DFT results

* TcLa₂LiO₆ in P2₁/c, monoclinic: r2SCAN NV (300 K) 4e+20 per cm³, valence-band separation Ev1 − Ev2 within the VBM spin channel 0.00 eV, energy separation between the spin-up and spin-down valence-band maxima 1.74 eV